Compound; Case; Method; Remark; Energy of the separated products relative to the separated reactants [eV]
SiO2 on (110)-oriented Si; Si dangling bond (backed by three Si, a centre of the Pb family) near the interface, 0.9 Å into the Si from interface 1, total charge 0, reaction: Si• + HF → Si-F + H; HISS; "one path at one site in one model; not checked against measurements"; 0.23
Si3≡Si• dangling bond near the HfO2/Si(001) interface; 0.6 Å into the Si from interface 1, the upper (001) face of Si against HfO2, total charge 0, reaction: Si• + H2 → Si-H + H; LC-ωPBE; "one path at one site in one model; the same calculation in HSE06 missed its lab check"; 1.10
an N dangling bond (backed by two Si) near the interface of Si3N4 on Si(001); 0.4 Å into the Si from interface 1, total charge 0, reaction: N• + H2 → N-H + H; HSE06; "one path at one site in one model; not checked against measurements"; 0.44
silicon dangling bond with two Si neighbors and one O neighbor, near the interface between Si(001) and Al2O3; 0.6 Å into the Si from interface 1, the upper (001) face of Si against Al2O3, total charge 0, reaction: Si• + HCl → Si-Cl + H; HISS; "one path at one site in one model; not checked against measurements"; 0.96